Q: What does harmonic transition-state theory on r²SCAN+rVV10//rev-vdW-DF2 give for the CH3CH2I* → CH2CH2I* + H* step on Mo(110) with a PhCH3 precoverage of 1.1 nm⁻² (periodic surface cell of 1.75 square nanometres) (remark: the same calculation in rev-vdW-DF2 missed its lab check on clean surfaces' barriers; the path may rise further; any barrier to entering the layer is left out; only an estimate, as no saddle converged; further bonds break past the saddle)?
A: The log10 of the reaction probability per collision from the gas (300 °C, if the layer doesn't block it) is 0.0.

Task: estimate the harmonic transition-state theory on RPBE//rev-vdW-DF2 result for the reaction Ru(C2H5)Cp(CO)2* → Ru(C2H4)Cp(CO)2* + H* on Ru(10-15) precovered with 8.9 O per nm² (periodic surface cell of 1.69 square nanometres) (remark: the layer has a lower arrangement that the search missed; the layer rearranges into a higher form than its reference, and a lower one may exist; the search may have missed a lower arrangement of the layer; may be too fast, as any rise to the separated fragments isn't counted; further bonds break past the saddle).
Answer: log10 of the reaction probability per collision from the gas (300 °C, if the layer doesn't block it) -22.7